Crystal	Space group	Functional	Result
Cs3La2AcSe6	C2/m	r2SCAN+rVV10	average Cs Bader charge 0.78 e; average La Bader charge 1.87 e; average Ac Bader charge 2.00 e; average Se Bader charge -1.34 e
Sc₈RhCu₂	C2/m, #12	DFT-r2SCAN	average Sc Bader charge 1.20 e; average Rh Bader charge -3.74 e; average Cu Bader charge -2.95 e
Y₂PtGa₃	Fmmm, #69	DFT-r2SCAN	average Y Bader charge 1.72 e; average Pt Bader charge -1.75 e; average Ga Bader charge -0.56 e
La₂AuAl₇	P4mm, #99	DFT-r2SCAN	average La Bader charge 1.40 e; average Au Bader charge -3.07 e; average Al Bader charge 0.04 e
Lu₃Y₁₃O₂₄	P1, #1	DFT-r2SCAN	average Lu Bader charge 2.19 e; average Y Bader charge 2.21 e; average O Bader charge -1.47 e
K7Nb(SO4)6	R-3	DFT-r2SCAN	average K Bader charge 0.90 e; average Nb Bader charge 2.97 e; average S Bader charge 4.07 e; average O Bader charge -1.40 e
BaLaZn₂Si₂	P-3m1, #164	DFT-r2SCAN	average Ba Bader charge 1.23 e; average La Bader charge 1.50 e; average Zn Bader charge -0.29 e; average Si Bader charge -1.08 e
K₃AgSe₂	R-3c, #167	r2SCAN+rVV10	average K Bader charge 0.79 e; average Ag Bader charge -0.01 e; average Se Bader charge -1.18 e
Nb₂Ga₃Al₄	C2/m, #12	DFT-r2SCAN	average Nb Bader charge 0.14 e; average Ga Bader charge -0.54 e; average Al Bader charge 0.34 e
V₂MoRu₃	P4/mmm, #123	DFT-r2SCAN	average V Bader charge 1.13 e; average Mo Bader charge 0.59 e; average Ru Bader charge -0.95 e
LiBi(CO3)2	R-3	DFT-r2SCAN	average Li Bader charge 0.92 e; average Bi Bader charge 2.10 e; average C Bader charge 2.36 e; average O Bader charge -1.29 e
C₁₀H₈F₃NO₃S	P2₁, #4	r2SCAN+rVV10	average C Bader charge 0.45 e; average H Bader charge 0.08 e; average O Bader charge -1.23 e; average N Bader charge -1.25 e; average S Bader charge 1.83 e; average F Bader charge -0.67 e
Au₁₄ZnIn	P4/mmm, #123	DFT-r2SCAN	average Au Bader charge -0.12 e; average Zn Bader charge 0.71 e; average In Bader charge 0.98 e
CePd₅Ge₃	Pnma, #62	DFT-r2SCAN	average Ce Bader charge 1.58 e; average Pd Bader charge -0.41 e; average Ge Bader charge 0.15 e
Ca3Zn8Al3	Immm	DFT-r2SCAN	average Ca Bader charge 1.36 e; average Zn Bader charge -0.62 e; average Al Bader charge 0.30 e
Sr₃Y₂BiCu₃FeO₁₂	Amm2, #38	r2SCAN+U	average Sr Bader charge 1.60 e; average Y Bader charge 2.24 e; average Bi Bader charge 1.75 e; average Cu Bader charge 1.11 e; average Fe Bader charge 1.77 e; average O Bader charge -1.34 e
CeAuSn	P6₃mc, #186	DFT-r2SCAN	average Ce Bader charge 1.51 e; average Au Bader charge -1.22 e; average Sn Bader charge -0.29 e
CsAgMn₂Cl₆	C2/c, #15	r2SCAN+U+rVV10	average Cs Bader charge 0.88 e; average Ag Bader charge 0.62 e; average Mn Bader charge 1.44 e; average Cl Bader charge -0.73 e
YCu₃O₄	Pm-3n, #223	r2SCAN+U	average Y Bader charge 2.25 e; average Cu Bader charge 0.89 e; average O Bader charge -1.23 e
ZrIn₃	Pm-3m, #221	DFT-r2SCAN	average Zr Bader charge 1.16 e; average In Bader charge -0.39 e
Zr₂Zn₃	Cmcm, #63	DFT-r2SCAN	average Zr Bader charge 1.22 e; average Zn Bader charge -0.81 e
ZnFeO(PO₄)	Cc, #9	r2SCAN+U	average Zn Bader charge 1.39 e; average Fe Bader charge 2.02 e; average P Bader charge 3.87 e; average O Bader charge -1.45 e
CaMg₅Ga₂	Immm, #71	DFT-r2SCAN	average Ca Bader charge 1.39 e; average Mg Bader charge 1.12 e; average Ga Bader charge -3.50 e
Ba3Ga8Sn3	C2/m	DFT-r2SCAN	average Ba Bader charge 1.19 e; average Ga Bader charge -0.28 e; average Sn Bader charge -0.44 e